DFT results

crystal & space group & system & theory & E_surf [J/m2] \\
\hline
(001) monoclinic Ca₅Ni₃ surface & C2/m & treated as non-magnetic & DFT-r2SCAN & 0.35 \\